Calculated properties

According to PBEsol on HSE06 geometries, an O vacancy with added N (charge +5; 0.3 Å into the amorphous HfO2 from the interface; nearest its centre are N at 0.0 Å, O at 1.2 Å and O at 1.3 Å) in a stack of HfO2 on InGa3Zn2O8 (both amorphous) (remark: atoms' shifts narrowly missed their lab check; one small model of the interface; includes a wider rearrangement of the stack; atoms move off their sites) has a defect-induced initial-state Zn 2p CLS of a single atom at 2.8 Å from the centre of the defect of 1.11 eV, a defect-induced initial-state Hf 4f CLS of a single atom at 3.2 Å from the centre of the defect of 0.69 eV, a defect-induced initial-state O 1s binding-energy shift for one atom 3.3 Å from the defect center (3rd highest value among 3 site types at that distance) of 0.42 eV, a defect-induced initial-state O 1s binding-energy shift for one atom 3.3 Å from the defect center (2nd highest value among 3 site types at that distance) of 0.59 eV, a defect-induced chemical shift of the oxygen 1s binding energy (initial state, one atom, highest value among 3 environments at 3.3 Å from the defect centre) of 0.74 eV and a defect-induced initial-state Hf 4f CLS of a single atom at 3.4 Å from the centre of the defect of 0.59 eV.